Computed values

When Ti4Sn15IrO39F (P1) is calculated with r2SCANh, the E_f is -2.10 eV atom⁻¹. We ran DFT-r2SCAN on Ba3Sr3ScInIr2O12 (R32) and found that its E_f is -2.51 eV atom⁻¹. We ran DFT-r2SCAN on Ac2MgGeO6 (R-3) and found that its E_f is -3.12 eV atom⁻¹. When Sn3Nb7O20 (C2/c) is calculated with DFT-r2SCAN, the E_f is -2.60 eV atom⁻¹. When Mg5Ta4O15 (P1) is calculated with DFT-r2SCAN, the E_f is -3.03 eV atom⁻¹. When NdAgCl4 (P-1) is calculated with r2SCAN+rVV10, the E_f is -2.01 eV atom⁻¹. We ran DFT-r2SCAN on KSc2Ti6C8 (Cmmm) and found that its E_f is -0.61 eV atom⁻¹. We ran r2SCAN+rVV10 on LaTh2ON3 (R-3m) and found that its E_f is -2.30 eV atom⁻¹.